Computed values

RuAl(110)/O-terminated α-quartz SiO<sub>2</sub>(0001) coincidence interface with Mo substituted on Al sites, substitutional on Al (0.6 Å from the interface plane, one solute per 1.26 nm²), 10:6 commensurate cells, misorientation 0°, SiO<sub>2</sub> strains 1.1% and -1% by r2SCAN meta-GGA (remark: not checked against measurements; an idealized interface, with no sites tried inside the SiO2; the partner has distorted; may not be fully relaxed; the host has moments that may be an artifact; the interface was relaxed in a higher electronic state) -> ΔE<sub>seg</sub> from a substitutional site in bulk RuAl (negative = attractive) 1.05 eV